{"compound": "short-circuited Ir/o-Hf0.5Zr0.5O2/Ir heterostructure (polar Pca2_1 phase, all layers (111)-oriented)", "system": "6 cation planes thick, ordered alloy, fcc Ir strained to fit the film, abrupt single-domain model, polarization counted from cubic fluorite, with 1/2 O removed and 1/2 F added for each outermost cation at its top interface, at the top electrode", "method": "RPBE on r²SCAN+rVV10 geometries", "remark": "the same calculation in r2SCAN+rVV10 missed its lab check; includes any change in the interface's bonding", "change in the electron barrier on polarization switching (pointing away from the electrode minus toward it) [eV]": -0.23}
{"compound": "the gas-phase reaction Mo((CH3)3CN)2(N(CH3)2)2 + SiH3OH → Mo((CH3)3CN)2(N(CH3)2)(OSiH3) + HN(CH3)2", "system": "second reactant: a molecular model of a lone silanol, in its smallest model; surface modeled: silica", "method": "ωB97X-D3(BJ)", "H-N distance (new bond in the second product) [Å]": 1.01, "H-N Mayer bond order (new bond in the second product)": 0.98}
{"compound": "H-treated OSi2≡Si dangling bond near the interface of the Hf0.5Zr0.5O2/SiO2 bilayer on Si(001)", "system": "0.5 Å into the Si from interface 4, the lower (001) face of Si against SiO2", "method": "HISS", "remark": "one site in one model; shallow levels aren't counted; a lower structure may be missing", "stable charge across the gap of Si [e]": 0.00}
{"compound": "θ-Al2O3", "space_group": "C2/m", "system": "N on O's site next to a vacancy of Al, charge -2, spin 1, on the Al site with 4 O at a mean 1.77 Å and the O site with 3 Al at a mean 1.83 Å, about Cs symmetry, nucleus: O with 3 Al at 1.76 to 1.85 Å, 2.7 Å from the atom with the most spin, mean of 2 alike", "method": "r²SCAN on HSE06 geometries", "remark": "in a test radical the isotropic part was over 25% off the all-electron value", "isotropic ¹⁷O hyperfine coupling a [MHz]": -5.81, "axial ¹⁷O hyperfine coupling b (A∥ = a + 2b) [MHz]": -2.40}
{"compound": "clean monoclinic HfO2(-111) slab", "system": "C atom (bonded to 3 H and Al; C-Al 1.99 Å) of intact adsorbed AlMe3, coverage 0.76 per nm²", "method": "r²SCAN ΔSCF on r²SCAN+rVV10 geometries", "remark": "its lab check passed, but had no case like this", "core-level C 1s binding energy (from the vacuum level of the adsorbate-free surface, calibrated to one measured line) [eV]": 288.27}
{"compound": "reactant complex of the gas-phase abstraction Sc(Me-amd)3 + CH3 → Sc(CH3NC(CH2)NCH3)(Me-amd)2 + CH4", "system": "doublet; Me-amd: N,N'-dimethylacetamidinate", "method": "ωB97X-D3(BJ)", "entropy at 298 K and 1 bar relative to the separated reactants [J/(mol K)]": -93.0, "total Hirshfeld charge on the first reactant's atoms [e]": -0.03, "net spin population on the first reactant's atoms": 0.05}
{"compound": "thermal ALD of cobalt films on Co(0001) from Co(CO)3(NO), with NH3 as the second reactant", "system": "doses: 10 Pa for 2 s then 100 Pa for 10 s, with 5 s purges", "method": "a mean-field microkinetic model on optB88-vdW//rev-vdW-DF2 (worse than guessing on published processes)", "remark": "this model missed its lab check; the model has no sink for the precursor's carbon, so any that stays limits growth; unlimited, CVD-like growth from an endless supply of gas, with solid CoN (which is unstable to its elements at 300 °C, and so stands for an impure film) favoured; the precursor alone deposits more if its residues can form a compound", "net Co growth per cycle (300 °C) [atoms/nm²]": 36, "net Co growth per cycle (400 °C) [atoms/nm²]": 1200}
{"compound": "amorphous In-Ga-Zn oxide (In:Ga:Zn = 1:4:1)", "system": "O atom (bonded to 2 In and 1 Ga; 2.57 Å from the defect) at an O vacancy (charge 0; the missing O was bonded to 1 In and 2 Ga; nearest metals In at 1.2 Å, Ga at 1.6 Å, Ga at 3.2 Å, Ga at 3.3 Å and Ga at 3.4 Å)", "method": "LAK on r²SCAN geometries", "remark": "such values missed their lab check; a learned potential made the glass; includes a lasting rearrangement of the glass", "quadrupole coupling C_Q of ¹⁷O [MHz]": 4.95}
{"compound": "clean AlN(11-20)", "system": "reaction AsH3(g) → AsH2* + H* (dissociative adsorption; AsH2 goes to the Al atom and H to the N atom) at two bonded surface atoms (bare Al and bare N), 1.07 nm² cell", "method": "r²SCAN+rVV10", "As-Al distance at the transition state (a bond that the reaction forms) [Å]": 2.72, "H-N distance at the transition state (a bond that the reaction forms) [Å]": 1.45, "As-H distance at the transition state (a bond that the reaction breaks) [Å]": 1.83, "lower bound on the transition state's imaginary frequency [cm-1]": 1158}
{"compound": "the reaction Mo((CH3)3CN)2(N(CH3)2)2* → Mo(CH3C(CH2)(CH3)N)((CH3)3CN)(N(CH3)2)2* + H* on Mo(321) precovered with 5.4 CH3 per nm²", "system": "1.67 nm² cell", "method": "harmonic transition-state theory on RPBE//rev-vdW-DF2", "remark": "the layer rearranges into a higher form than its reference, and a lower one may exist; the search may have missed a lower arrangement of the layer; may be too fast, as any rise to the separated fragments isn't counted", "log10 of the reaction probability per collision from the gas (300 °C, if the layer doesn't block it)": -50.0}
{"compound": "H at an interstitial site in amorphous In-Sb oxide (In:Sb = 5:1 at. ratio)", "method": "HISS", "remark": "a learned potential made the glass; not checked against measurements; leaves out levels buried in the valence band; some of its traps are shallow in r2SCAN, and may ionise in a larger cell", "standard deviation over sites of the filled Kohn-Sham defect level (charge -1, as a hydroxyl beside two trapped electrons) [eV]": 0.55}
{"compound": "a free-standing (001) film of 6 cation layers cut from polar orthorhombic (Pca21) HfO2", "system": "polar axis c, 1×2 cell, with 2 × (OH⁻ added on the positive face and H⁺ added on the negative face), doped with 1 Ca for Hf and 1 O vacancy per 52 Å² cell, dopants in the outermost cation layer at the polarization's negative face", "method": "r²SCAN+rVV10", "remark": "not checked against measurements; sensitive to the arrangement of H", "change on doping in the vacuum-level step (polarization's positive face minus polarization's negative face) [eV]": -0.95}
{"compound": "magnesium aluminium oxide spinel", "system": "Re dopant on an Al site (Re_{Al})", "method": "HSE", "highest stable charge [e]": 3}
{"compound": "a-GaZnO (Ga:Zn = 1:1)", "system": "O atom (neighbours Ga at 1.87 Å (which has 3 O), Ga at 1.88 Å (4 O), Zn at 1.90 Å (3 O); 2.89 Å from the defect) at an O vacancy holding one H (charge 0; as H on metal; the missing O was bonded to 2 Ga and 2 Zn; nearest metals Zn at 1.8 Å, Ga at 2.1 Å, Zn at 2.6 Å, Ga at 2.8 Å and Zn at 3.1 Å)", "method": "HSE06 on r²SCAN geometries", "remark": "a learned potential made the glass; it may ionize in a larger cell; this form is never the stable one in HSE06", "net s spin on the atom (in its PAW sphere) [electrons]": 0.018, "net p spin on the atom (in its PAW sphere) [electrons]": 0.026}
{"compound": "(001)-oriented polar orthorhombic ZrO2 (space group Pca2_1) between short-circuited nitrogen-terminated TiN(111) electrodes", "system": "8 cation planes thick, rock-salt TiN strained to fit the film, abrupt single-domain model, polarization counted from cubic fluorite, at the interface that the polarization points away from", "method": "r²SCAN+rVV10", "remark": "not checked against measurements; an electrode reconstructed", "distance from the film's outermost cations to the electrode's first plane [Å]": 3.66, "buckling of the electrode's first plane [Å]": 0.28, "Bader charge of the nearer half of the electrode [e/nm²]": 2.67, "mean Bader charge of the film's outermost O [e]": -1.27, "greatest height of the film's O beyond its outermost cations [Å]": 1.31}
{"compound": "bare Pd(111)", "system": "N atom (in H3N2; bonded to 2 H and N, and to Pd of the surface) of the adsorbed product of the step N2H4 → NHNH2* + H* (N2H4 dissociates at a bond to H), coverage 0.95 per nm²", "method": "r²SCAN ΔSCF on r²SCAN+rVV10 geometries", "remark": "not checked against measurements; the product may have lower forms", "core-level N 1s binding-energy shift (relative to N bonded to 2 H and N in gaseous N2H4, after adding the adsorbate-free surface's work function) [eV]": -0.45, "initial-state part of the N 1s shift (relative to N bonded to 2 H and N in gaseous N2H4, after adding the adsorbate-free surface's work function) [eV]": 3.63, "final-state (screening) part of the N 1s shift (relative to N bonded to 2 H and N in gaseous N2H4, after adding the adsorbate-free surface's work function) [eV]": -4.08}
{"compound": "cubic BN (F-43m) with Be/(Be+B) = 3.12% (2.7×10²¹ cm⁻³)", "system": "periodic array of neutral dopants, at the undoped r2SCAN lattice, no spin-orbit coupling", "method": "TASK on r²SCAN geometries", "remark": "the same calculation in HSE06 missed its lab check", "optical effective mass of the holes [m_e]": 0.729, "unscreened plasma energy [eV]": 2.24}
{"compound": "(101)-oriented alpha-cristobalite SiO2 with a silanol number of 4.9 OH/nm2 (all single silanols)", "system": "reaction O-Si(SiCl3)Cl2* + H2O → O-SiCl2(OH)* + SiHCl3 (co-reactant's ligand exchange; following O-H* + Si2Cl6 → O-Si(SiCl3)Cl2* + HCl; the grafted Si is bonded to one O of the surface; SiCl3 = trichlorosilyl), 1.63 nm² cell", "method": "HSE06-D3(BJ)//r²SCAN+rVV10 with a ωB97M-V cluster correction", "remark": "not checked against measurements; other bonds change too", "reaction energy (from the separated reactants to the separated products) [eV]": -0.92, "reaction energy (from the separated reactants to the adsorbed products, before desorption) [eV]": -1.50, "desorption energy of the gaseous product [eV]": 0.58}
{"compound": "MgO", "space_group": "Fm-3m", "system": "B on Mg's site next to Ti on Mg's site, charge -1, spin 1, about Cs symmetry, nucleus: Ti with 6 O at 2.08 to 2.28 Å and 1 B at 2.17 Å, part of the defect and with the most spin", "method": "PBEsol on HSE06 geometries", "remark": "not checked against measurements", "quadrupole coupling eQVzz/h of ⁴⁷Ti [MHz]": -40.7}
{"compound": "reactant complex of the gas-phase abstraction Ru(cymene)(chd) + CH3 → Ru(cyclo[CH2CHCHCHCHCH])(cymene) + CH4", "system": "doublet; chd: 1,3-cyclohexadiene, cymene: p-cymene", "method": "ωB97M-V//ωB97X-D3(BJ)", "remark": "not checked against measurements", "enthalpy at 298 K relative to the separated reactants [kJ/mol]": -5.5}
{"compound": "trimolybdenum silicide", "space_group": "Pm-3n", "system": "vacancy-mediated migration of Co, on Mo's site, paired with a vacancy of Mo", "method": "PBEsol on r²SCAN geometries", "magnetic moment of Co (in the lowest state) [μB]": 0}
{"compound": "calcium difluoride", "space_group": "Fm-3m", "system": "As interstitial defect (As_{i})", "method": "r²SCAN", "remark": "the guest may have taken a host atom's site; this charge state isn't settled", "Bader charge of the As atom (defect charge -3) [e]": -1.96}
{"compound": "bare Si0.5Ge0.5(100), with buckled dimers (p(2×2))", "system": "surface Si atom (bonded to Si and Ge, and to O of the adsorbate; 0.7 Å below the adsorbate-free surface's top heavy atom) beside reacted N2O (split into N2 (with no bond to the surface) and O (on Si)), coverage 0.82 per nm²", "method": "r²SCAN ΔSCF on r²SCAN+rVV10 geometries", "remark": "one random arrangement of the alloy; other products may be lower; less sure, as electrons probably drifted into a level that the hole pulls down", "core-level Si 2p3/2 binding energy (from the vacuum level of the adsorbate-free surface, calibrated to one measured line) [eV]": 105.32, "core-level Si 2p3/2 binding-energy shift (relative to the substrate's own line) [eV]": 1.11, "final-state (screening) part of the Si 2p3/2 shift (relative to the substrate's own line) [eV]": 0.13}
{"compound": "reaction Ni(CH2CHCH2)(Cp)* → Ni(Cp)* + CH2CHCH2* on Ni-terminated δ-Ni2Si(100) (axes b < a < c) precovered with 3.8 Cl per nm²", "system": "1.05 nm² cell", "method": "optB88-vdW//rev-vdW-DF2", "remark": "the same calculation in rev-vdW-DF2 missed its lab check on clean surfaces' barriers; the barrier may be too high, as the path starts above the reactants' lowest state; the layer rearranges into a higher form than its reference, and a lower one may exist", "energy of the transition state relative to the gas-phase reactant [eV]": -1.88}
{"compound": "wurtzite ZnO", "space_group": "P63mc", "system": "Al on Zn's site next to Sn on Zn's site, charge +1, Cs symmetry, local vibrational mode: the 3rd highest of 7", "method": "PBEsol at r²SCAN's lattice", "remark": "its lab check passed, but had no case like this; the structure may be metastable in r2SCAN", "harmonic wavenumber [cm-1]": 674}
{"compound": "diamond cubic Si", "space_group": "Fd-3m", "system": "Bi on Si's site next to In on Si's site, in its lowest form at each charge", "method": "DD-r²SCAN", "lowest principal value of the elastic dipole (positive if it expands the crystal) (charge 0) [eV]": 15.0, "middle principal value of the elastic dipole (positive if it expands the crystal) (charge 0) [eV]": 16.5, "highest principal value of the elastic dipole (positive if it expands the crystal) (charge 0) [eV]": 16.5}
{"compound": "H solute at the Σ9 (221)[1-10] STGB in fcc Ir", "system": "interstitial, 4.51 solute atoms per nm²", "method": "r²SCAN + Landauer transport", "remark": "this method missed its lab check on pure metals' clean boundaries; may not be converged", "specific resistance added to the clean boundary's [fΩ m²]": 0.052, "specific resistance [fΩ m²]": 0.686, "mean electron reflection probability [%]": 57.3, "Landauer conductance per area [×10¹⁵ S/m²]": 0.8354}
{"compound": "sinoite (disilicon dinitride oxide)", "system": "vanadium dopant on a Si site, charge 0, spin 1/2, about C1 symmetry, nucleus: Si with 1 O at 1.62 Å and 3 N at 1.71 to 1.73 Å, 2.97 Å from the atom with the most spin", "method": "HSE", "net spin on the atom (in its Voronoi cell) [electrons]": 0.003, "net s spin on the atom (in its PAW sphere) [electrons]": 0.002, "net p spin on the atom (in its PAW sphere) [electrons]": 0.002}
{"compound": "metallic silver", "space_group": "Fm-3m", "system": "Ir solute", "method": "PBEsol on r²SCAN geometries", "remark": "the same calculation in r2SCAN missed its lab check on differences between solutes", "equilibrium activation energy of diffusion by vacancies, from its most stable site [eV]": 2.50}
{"compound": "gaseous AlBr3(PMe3)", "system": "name: tribromo(trimethylphosphine)aluminium", "method": "binary-encounter-Bethe (BEB) theory on G0W0 levels//ωB97X-D3(BJ)", "remark": "this method missed its lab check", "peak total electron-impact ionization cross section [Å²]": 29.0}
{"compound": "RhSi", "space_group": "Pnma", "system": "interstitial Cl, another low site, Cl takes a site of Si and pushes that atom out, Cl next to 6 Rh and 1 Si, host Si displaced off the lattice sites, 0.48 Å from the nearest ideal Si site", "method": "r²SCAN", "remark": "rough, from a coarse k-mesh", "relaxation volume [Å³]": 20.6}
{"compound": "amorphous In-Ga oxide (In:Ga = 1:1)", "system": "O atom (bonded to 2 In and 1 Ga at 1.80 to 2.18 Å), defect-free, quenched sample 5", "method": "LAK on r²SCAN geometries", "remark": "such values missed their lab check; a learned potential made the glass", "quadrupole coupling C_Q of ¹⁷O [MHz]": 4.22}